Crystal & Symmetry & Case & Method & Remark & Result \\
\hline
reaction Ru(C2H5)Cp(CO)2* → Ru(cyclo[CCHCHCHCH])(C2H5)(CO)2* + H* on Ru(0001) precovered with 5.0 C2H5 per nm² & - & supercell area of 1.59 nm² & rev-vdW-DF2 & this method missed its lab check on clean surfaces' barriers; the layer rearranges into a higher form than its reference, and a lower one may exist; the search may have missed a lower arrangement of the layer & reaction barrier measured from the adsorbed reactant 0.47 eV; TS energy vs. gas-phase reactant -0.67 eV \\
O-site N dopant in amorphous InGaZnO (In/Ga/Zn = 3/1/2) & - & O site, original bond lengths Ga–O 1.85 Å, Zn–O 2.02 and 2.05 Å, In–O 2.11 Å, E_F at the CBM, referenced to ½N₂ and ½O₂ & DD-PBE0 & a learned potential made the glass; not checked against measurements, and a related check on crystals missed; a single hole may be bound too weakly; one site in one model & formation energy at charge 0 4.92 eV \\
dissociation of adsorbed Cu(P(CH₃)₃)(acac) into Cu(acac)* and P(CH₃)₃* on Cu(111) & - & acac: acetylacetonate & r²SCAN+rVV10//rev-vdW-DF2 & the same calculation in rev-vdW-DF2 missed its lab check & reaction barrier measured from the adsorbed reactant 0.32 eV; TS energy vs. gas-phase reactant -2.02 eV \\
H-containing amorphous SiOCN (11 at.% H, simulated as Si₄₀O₄₀N₁₈C₁₀H₁₄) & - & reaction Si-N + HCl → Si-Cl + H-N of one molecule with one Si-N bond, at one 1.69 Å bond picked for a low transition state, with the attacked Si bonded to 2 O and 2 N, and the leaving N to 1 H and 2 Si at angles of 117° and 135° to the bond, in the product & r²SCAN+rVV10 & the glass is a bond-switching model; the attacked bond doesn't fully break & d(Si–N) between the attacked and leaving atoms 1.90 Å; Si···Cl separation of the attacked centre and the guest molecule's Cl 2.09 Å; distance of the transferred hydrogen atom from the molecule's chlorine atom 3.79 Å; distance of the transferred hydrogen atom from the leaving nitrogen atom 1.02 Å \\
a-Ga₂O₃ & - & O atom (bonded to 3 Ga; 3.30 Å from the defect) at an O vacancy (charge +2; the missing O was bonded to 3 Ga; nearest metals Ga at 2.2 Å, Ga at 2.3 Å, Ga at 2.7 Å, Ga at 3.3 Å and Ga at 3.8 Å) & LAK on r²SCAN geometries & such values missed their lab check; a learned potential made the glass & ¹⁷O quadrupole coupling constant (C_Q) 5.21 MHz \\
surface reaction CoCl₂(ads) + SiCl₃(ads) → CoCl(ads) + SiCl₄(ads) on Co/Si-terminated CoSi(100) & - & - & optB88-vdW//rev-vdW-DF2 & the same calculation in rev-vdW-DF2 missed its lab check; the top lies below the separated reactants or products & ΔE‡ from the separately adsorbed reactants 1.26 eV \\
reaction CHCCH* + O* → CHCC* + OH* on the Mo(321) surface & - & - & rev-vdW-DF2 & not checked against measurements & reaction energy E_rxn, non-interacting separate adsorbates 0.29 eV \\
low-density non-crystalline InGaZnO₄ (mass density 5.24 g/cm³) & - & Ga atom (bonded to 4 O; 3.25 Å from the defect) at an O vacancy (charge 0; the missing O was bonded to 2 Ga and 1 Zn; nearest metals Ga at 1.6 Å, Ga at 1.7 Å, Zn at 2.6 Å, Ga at 3.3 Å and Zn at 3.5 Å) & HSE06 on r²SCAN geometries & such values missed their lab check; a learned potential made the glass & ⁷¹Ga NMR quadrupolar coupling parameter C_Q 12.9 MHz \\
H loss from cyclo[C(CH₃)CH₂CH₂CH₂CH]* to the surface, giving cyclo[C(CH₃)CH₂CH₂CHCH]* + H*, on Pt(111) & - & - & RPBE//rev-vdW-DF2 & - & reaction barrier measured from the adsorbed reactant 0.83 eV; TS energy vs. gas-phase reactant 0.82 eV \\
gas-phase dissociative electron attachment e⁻ + InCl(NMe2) → In(NMe2) + Cl⁻ & - & - & PBE0-D3(BJ)//ωB97X-D3(BJ) & not checked against measurements & thermodynamic threshold (T = 0 K) -0.99 eV \\
amorphous HfO2 with 6.7 F per nm² & - & reaction aniline → NHPh* + H* (by N-H scission), 1.19 nm² cell & HSE06-D3(BJ)//r²SCAN+rVV10 & not checked against measurements; one patch of a glass that a learned potential made; the slab has a lower form & ΔE_rxn (separated reactants → adsorbed products) -0.43 eV \\
HF-induced splitting of GeCl₃-OGeH₃ (GeO₂ model cluster) at its Ge–O bond with H₃O⁺ as co-reactant under aqueous conditions & - & associative route in 1 M pre-associated etchant with 3 extra explicit solvent waters & ωB97M-V/SMD//B3LYP-D4 & this method missed its lab check & ΔG_RC relative to isolated reactants (T = 25 °C) 33.6 kJ mol⁻¹; ΔG‡(TS1) vs. separated reactants (Ge–F formation + H transfer, 25 °C) 47.3 kJ mol⁻¹; ΔG for forming the first intermediate, an adduct, from the separate reactants at 25 °C 33.9 kJ mol⁻¹; free energy of intermediate 2 (an adduct) with respect to the isolated reactants at 25 °C 29.9 kJ mol⁻¹; Gibbs free energy of TS3 (Ge–O bond formation with H transfer) relative to the separated reactants at 25 °C 35.0 kJ mol⁻¹; Gibbs free energy of the third intermediate (adduct) relative to the separated reactants at 25 °C 25.8 kJ mol⁻¹ \\
HfSiO₄ film on the Si(001) substrate & - & Si atom (bonded to 3 Si at 2.35 to 2.39 Å; 0.0 Å from the defect's centre; 0.3 Å into the Si from the interface) at a Si dangling bond (backed by three Si) (charge -1; 0.3 Å into the Si from the interface) in a stack & PBEsol ΔSCF on HSE06 geometries & atoms' shifts narrowly missed their lab check; one small model of the interface; the frozen core made Si's shifts 12% too large in test molecules & Si 2p CLS vs. the same atom with the defect absent -1.14 eV; initial-state part of the defect-induced Si 2p BE shift (same atom, with vs. without the defect) -0.84 eV; Si 2p chemical shift due to final-state effects, relative to the same atom in the defect-free system -0.30 eV \\
4H-SiC & P63mc & vacancy of C next to a vacancy of Si, on the hexagonal site of C and the quasi-cubic site of Si, net spin 0 μB at charge -2 and 1 μB at charge -3 & HSE06 & such values missed their lab check & ΔE_rel at q = -2, initial geometry q = -3 0.48 eV; S_HR in charge state -2, from the geometry of charge state -3 12; effective phonon energy at charge -2, -2/-3 configuration coordinate 36 meV; ΔE_rel at q = -3, initial geometry q = -2 0.48 eV; S_HR in charge state -3, from the geometry of charge state -2 11; effective phonon energy at charge -3, -2/-3 configuration coordinate 38 meV \\
amorphous InGaO_x (In/Ga = 1/1) & - & Ga atom (bonded to 4 O; 3.66 Å from the defect) at an O vacancy holding two H (charge 0; as two H on metals; the missing O was bonded to 1 In and 2 Ga; nearest metals Ga at 1.9 Å, Ga at 2.0 Å, In at 2.2 Å, In at 3.2 Å and Ga at 3.2 Å) & r2SCAN & such values missed their lab check; a learned potential made the glass & ⁷¹Ga NMR quadrupolar coupling parameter C_Q -9.0 MHz; quadrupolar asymmetry 0.74 \\
SiH₃(NiPr₂) on amorphous SiO₂ with 4.1 OH/nm² & - & associative (non-dissociative) adsorption at 0.69 nm⁻² & ωB97M-V//r²SCAN+rVV10 & the same calculation in r2SCAN+rVV10 missed its lab check; one small patch, and a learned potential made the glass; the surface is metastable, as it has a lower form; at best metastable, as a reacted form is lower in r2SCAN+rVV10 & binding energy to the surface (negative if bound) -0.86 eV \\
the gas-phase dissociation BH(NHMe)2 → BH(NHMe) + NHMe & - & - & PBE0-D3(BJ)//ωB97X-D3(BJ) & not checked against measurements & bond dissociation energy (BDE) at 0 K 5.09 eV \\
Mo2C & Pbcn & W on Mo's site, rich limits set by the pure elements or spontaneous vacancies, ignoring other compounds & r2SCAN & not checked against measurements & solution energy of W under Mo-rich conditions, relative to bulk W 0.14 eV; solution energy of W under C-rich conditions, relative to bulk W -0.11 eV \\
P42/nmc tetragonal ZrO₂, Be on 3.12% of cation sites, compensating O vacancies on 1.56% of O sites & - & on a (111) polar-phase template at +2% epitaxial strain, in its own energetically favored orientation, one Zr₃₁BeO₆₃ quasirandom configuration & PBEsol & not checked against measurements; the tetragonal cell is distorted, and is tetragonal only on average & smallest pseudocubic lattice constant 5.099 Å; intermediate pseudocubic lattice parameter 5.102 Å; pseudocubic long-axis length 5.214 Å \\
transition state of the gas-phase reaction MoH2Cp2 + SiH3NHSiH3 → MoH(N(SiH3)2)Cp2 + H2 & - & singlet path; second reactant: a molecular model of an imide bridge; surface modeled: silicon nitride & ωB97X-D3(BJ) & - & d(H–H) of the forming bond 0.79 Å; Mayer bond order of the forming H-H bond 0.77 \\
α-GaN & - & nitrogen-site vacancy, net spin moment: 0 μB for charge +3, 1 μB for charge +2 & HSE06 & one charge is never the lowest (negative U) & (3+/2+) defect level above the top of the valence band 0.49 eV; (3+/2+) defect level below the bottom of the conduction band 2.72 eV \\
O-site N dopant in amorphous InGaZnO (In/Ga/Zn = 2/2/1) & - & in place of an O atom that was bonded to Ga at 1.83 and 1.99 Å and In at 2.14 Å, Fermi level at the bottom of the conduction band, with 1/2 N₂ and 1/2 O₂ as references & HSE06 & a learned potential made the glass; not checked against measurements, and a related check on crystals missed; one site in one model & formation energy at charge +1 5.80 eV; formation energy at charge -1 3.93 eV \\
elementary step HCO* + * → CO* + H* on C54-TiSi₂(111) with Si termination & - & - & r²SCAN+rVV10//rev-vdW-DF2 & the same calculation in rev-vdW-DF2 missed its lab check; no saddle was found on the path & top of the proposed energy profile, referenced to the adsorbed reactant 0.75 eV \\
hydroxylated alpha-Al₂O₃ (0001) surface with 15.3 bridging OH groups per square nanometre & - & reaction O-H* + O-SiH2I* → (O)2SiH2* + HI (later ligand exchange; following O-H* + SiH2I2 → O-SiH2I* + HI; the grafted Si is bonded to one O of the surface), 1.37 nm² supercell & ωB97M-V//r²SCAN+rVV10 & not checked against measurements; other bonds change too & energy change of reaction, final state = separated products 0.90 eV \\